| Compound | Space group | Method | Remark | Mixing enthalpy with respect to F-43m HgSe and F-43m PbSe [meV atom⁻¹] |
|---|---|---|---|---|
| Pb3HgSe4 | No. 215 | PET-OMAD-S (machine-learned potential) | doubtful: the cell and its end members may not have kept one structure | 13.28 |